Calculated properties

Compound; Space group; Case; experimental value; Method; Remark; Surface energy γ [J/m²]
AcSeS(111); Pnma; -; -; r2SCAN; -; 0.59
Co3Be3SiB2(11-21); P-62m; spin-restricted; -; PBEsol; -; 1.79
ScZr4Os5(11-2); C2/m; -; -; r2SCAN; -; 2.67
Mg4FeRh5(001); P4/mmm; -; -; r2SCAN; -; 1.74
zinc-blende carborundum(110); -; -; SiC (hexagonal, P63mc): mean surface energy = 3 J/m²; r2SCAN+rVV10; -; 3.42
Y3Al5Si(11-21); P-62m; -; -; PBEsol; -; 1.26
Gd3ZnO; Pm-3m; (310) surface; -; r2SCAN; -; 1.02
BaPdS(111); P2_13; -; -; PBEsol; -; 0.60
Fe2F9(01-12); R32; -; -; r2SCAN+U; may be polar; 0.34
CsSnBi(10-10); P6_3mc; -; -; r2SCAN; -; 0.30
ZnIn5O8; F-43m; (211) surface; -; r2SCAN+rVV10; -; 1.06
BeAlAsTe; P63mc; (11-21) surface; -; r2SCAN; -; 0.83
LiFe2CrRh2O8(102); P4_32_12; -; -; r2SCAN+U; may be polar; 1.72
CdZnP4(101); C222_1; -; -; r2SCAN; -; 0.71
Li2Rh2H3; Cmmm; (110) surface; -; r2SCAN; -; 1.24
TiNbO4(101); P2_12_12; -; -; r2SCAN; -; 1.08